TiPt4Se10 (P-3m1), Ga substituting for Pt (site 1 of 2), 1 in 12
functional: r²SCAN+D3(BJ)-ATM
remark: doubtful: it includes the strain energy of another functional's geometry
substitution energy: -0.1 eV

TiPtO₄ (I4₁md, #109), O-site F (FO) (next to 2 Pt and 1 Ti), 1/24 substitution
functional: r²SCAN
substitution energy: 0.0 eV

HfZr₃Sn₂N₂ (P3m1, #156), Zr-site Ti (TiZr) (site 1 of 3), 1/12 substitution
functional: PET-OMat-S (machine-learned potential)
substitution energy: 0.3 eV

Co3Ni (P63/mmc), W substituting for Ni, 1 in 6
functional: MACE-MPA-0 (machine-learned potential)
substitution energy: 0.6 eV

L12 VPd₃, Pd-site Ge (Ge_Pd), 1/24 substitution
functional: LDA
remark: doubtful: it includes the strain energy of another functional's geometry
substitution energy: -0.1 eV

Pd₅AuCu₂ (I4/mmm, #139), Cu-site Pt (PtCu), 1/8 substitution
functional: r²SCAN+rVV10
substitution energy: 0.1 eV

delafossite PdCoO₂, Co-site Au (AuCo), 1/7 substitution
functional: WC
remark: doubtful: it includes the strain energy of another functional's geometry
substitution energy: 5.3 eV

famatinite Cu3SbS4 (I-42m), Ta substituting for Sb, 1 in 4
functional: HSE06
remark: doubtful: it includes the strain energy of another functional's geometry
substitution energy: -2.8 eV

Hg3ZnSe4 (I-42m), Al substituting for Hg (site 2 of 2), 1 in 12
functional: PBEsol
substitution energy: -0.9 eV

CdHgSSe (P3m1), P substituting for S (next to 4 Cd), 1 in 9
functional: PBEsol
substitution energy: 2.2 eV

SiS₂ (silicon disulfide) (P2₁/c, #14), Si-site Pt (PtSi), 1/12 substitution
functional: r²SCAN+rVV10
remark: doubtful: it includes the strain energy of another functional's geometry
substitution energy: 3.4 eV

RaIn₂P₂ (P6₃/mmc, #194), In-site Cd (CdIn), 1/12 substitution
functional: r²SCAN
remark: doubtful
substitution energy: 0.7 eV

GeSi12C3 (Cm), B substituting for C (site 1 of 3), 1 in 6
functional: PBEsol
substitution energy: -0.9 eV

PdSnSe₄ (C2/m, #12), Se-site Te (TeSe) (next to 2 Pd and 1 Sn), 1/24 substitution
functional: PET-OMat-S+D3(BJ) (machine-learned potential)
substitution energy: 0.1 eV

Hf₂TaS₅Te (P1, #1), S-site Se (SeS) (site 2 of 5), 1/20 substitution
functional: rVV10
substitution energy: 0.6 eV

Co3GaAl2 (P4/mmm), Hg substituting for Ga, 1 in 4
functional: r²SCAN
substitution energy: 2.5 eV